At the HSE level, interstitial Ir in alpha-Al2O3 (R-3c) (spin magnetic moments of 0 and 1 μB in charge states +3 and +2, respectively, metastable in charge state +2) (remark: the same atoms are lower as another defect; the carrier changes its orbital on the way; such barriers missed their lab check, and real ones can be far lower) shows a ΔEb for e⁻ capture (Marcus), initial charge state +3 of 0.35 eV, a classical activation energy for hole capture at charge +2, from the CC diagram of 1.22 eV and an activation barrier for capture of a hole at charge +2, Marcus model of 1.00 eV.
According to HISS, P replacing O in alpha-quartz SiO2 (total magnetic moment 0 μB for q = +5 and 1 μB for q = +4) (remark: it has rearranged away from the named sites; an unsure charge correction; one vibration describes it poorly; such barriers missed their lab check, and real ones can be far lower) has a ΔEb for e⁻ capture (Marcus), initial charge state +5 of 1.99 eV, a classical activation energy for hole capture at charge +4, from the CC diagram of 0.00 eV and an activation barrier for capture of a hole at charge +4, Marcus model of 0.04 eV.
At the r²SCAN level, Cr replacing Ga in β-Ga2O3 (Ga site type: 6 × O at mean 2.00 Å, spin polarization 2 μB at q = +1 and 3 μB at q = 0) (remark: the host also self-traps holes; such barriers missed their lab check, and real ones can be far lower) shows an activation barrier for capture of a hole at charge 0, Marcus model of 0.00 eV.
At the HISS level, interstitial H in beta-Si3N4 (P63/m) (spin magnetic moments of 1 and 0 μB in charge states 0 and -1, respectively, metastable in charge state -1) (remark: one charge is never the lowest (negative U); other motions may carry the capture; one vibration describes it poorly; such barriers missed their lab check, and real ones can be far lower) shows a ΔEb for e⁻ capture (Marcus), initial charge state 0 of 0.18 eV.